Crystal  Symmetry  Functional  Remark  Result
CaZn  No. 63  r²SCAN  -  integrated solar absorptance A_sol of an optically flat surface 25 %; plasmonic quality factor −ε_1/ε_2 at 555 nm 1.45; reflectance at 555 nm 71 %; visible light transmittance of a film 10 nm thick 48 %; 555 nm reflectivity contrast between light polarizations 17 points; intermediate principal plasma energy normalized to the largest 0.81
K6ZnS4  P63mc  r²SCAN+rVV10  -  E_form -1.29 eV per atom
LaOs2Ge2  I4/mmm  r²SCAN+rVV10  -  net spin moment 0.00 Bohr magnetons per atom
alpha-bismuth tetratitanate  -  r²SCAN, of the electrons alone, at long wavelengths  -  refraction index 2.455; linear birefringence 0.133
BaO3Po  No. 221  r²SCAN+rVV10  -  ρ_calc 7.69 g/cm^3; energy relative to competing phases 24 meV/atom; cohesive energy E_c 4.65 eV per atom; D(E_F) 0.00 per eV per atom
vacancy-ordered double perovskite Br6HfRb2  -  r²SCAN+rVV10  -  average effective mass of the heavier carrier 1.65 m_e
Cs2Bi2ZrO6  R-3m  r²SCAN  without LO-TO splitting  maximum zone-center phonon frequency (no LO-TO splitting) 655 cm^-1
MoO2F2 (molybdenum difluoride dioxide)  No. 146  r²SCAN  -  ε_elec from r2SCAN 2.78